mBEEF gives Si₂C₃ (space group No. 12) (remark: doubtful: it includes the strain energy of another functional's geometry) a formation energy of 0.60 eV/atom. PBEsol gives Li3ScAs2 (space group P-3m1) (remark: without LO-TO splitting) a highest zone-center phonon of 479 cm-1. PBEsol gives In₃Al₂P₃As₂ (space group No. 160) (remark: without LO-TO splitting) a highest zone-center phonon of 430 cm-1. r2SCAN+D3(BJ)-ATM gives Sn3GeO8 (space group P-4m2) (+2% biaxial strain in the (110) plane) (remark: without LO-TO splitting) a highest zone-center phonon of 789 cm-1.